DFT results

* PH3 adsorbed on α-cristobalite SiO2(101) with 4.9 Cl per nm², coverage 0.61 per nm², intact: RPBE-D3//r²SCAN+rVV10 (remark: not checked against measurements) adsorption energy (negative if bound) -0.18 eV
* single F-for-O substitution in an amorphous oxide with cation composition In:Ga:Zn = 2:1:2, at an O site originally bonded to Ga at 1.94 Å, Zn at 1.98 Å, Zn at 1.99 Å, In at 2.22 Å: HSE06 (remark: a learned potential made the glass; not checked against measurements; one site in one model) Fermi level, counted upwards from the conduction band minimum, at which the ion takes two electrons and parts into a neutral O vacancy and a distant ion (charge +1) 0.97 eV
* cubic diamond (C), Tc at a substitutional site, net spin 2 μB at charge +1 and 1 μB at charge 0: HISS (remark: such values missed their lab check) emission width at 0 K (electron capture at charge +1) 0.14 eV, emission width at 0 K (hole capture at charge 0) 0.14 eV
* SiGe:Cd (F-43m, N_Cd = 3.7×10²⁰ cm⁻³, 1.56% of Si sites), ordered alloy, periodic array of neutral dopants, at the undoped r2SCAN lattice, no spin-orbit coupling: r2SCAN (remark: not checked against measurements; its carriers are neither clearly free nor bound) shift of the conduction band edge on doping (aligned at the host's cores) 0.036 eV, spectral weight kept by the conduction band edge 98 %, share of the conduction band edge on Cd 0.4 %
* phosphorus-doped γ-InSe, R3m, with P substituting for 3.12% of the Se atoms (5.3×10²⁰ /cm³), bulk layered crystal, periodic array of neutral dopants, site beside 3 In (in its layer's lower half, along z), at the undoped r2SCAN+rVV10 lattice, site symmetry 3m, no spin-orbit coupling: r²SCAN on r²SCAN+rVV10 geometries (remark: not checked against measurements; another form is close in energy, and other methods may prefer it) Fermi level below the valence band edge (undoped host with as many holes in rigid bands) 0.312 eV, density of states at the Fermi level (undoped host with as many holes in rigid bands) 2.9e+21 per eV per cm³
* WSSe bilayer sliding from AbA BcB to AbA CaC stacking, lower layer Se-W-S and upper layer S-W-Se from the bottom, under a vertical pressure of 4 GPa, sites lettered from the bottom, anions in capitals: HSE06-D3(BJ) on r²SCAN+rVV10 geometries (remark: not checked against measurements) change in the electrostatic potential step (vacuum above minus below) 224.2 mV, switchable 2D polarization (half the magnitude of the change in the vertical dipole per area) 0.993 pC/m
* intermediate in the aqueous cleavage of the Si-N bond of SiF3-N(SiH3)2 (a cluster model of silicon nitride) by acid hydrolysis with H3O⁺, no further explicit waters, etchant at 1 mol/L, associative path; at this point: adduct: ωB97M-V/SMD//B3LYP-D4 Si-N Wiberg bond order (bond to the leaving group) 0.53, intrinsic atomic orbital charge on the central Si 2.04 e, intrinsic atomic orbital charge on the leaving N -1.09 e, Si-O Wiberg bond order (new bond) 0.43
* SiH(OH)2-H + HO2⁻ reaction (Si–H oxidation in water), 3 further explicit waters, etchant at 1 mol/L, multistep oxidation: r²SCAN-D4/SMD//B3LYP-D4 (remark: this method missed its lab check; the change with temperature is unreliable) log10 of the Eyring rate per bond in s⁻¹ (80 °C, 1 mol/L of etchant) 7.7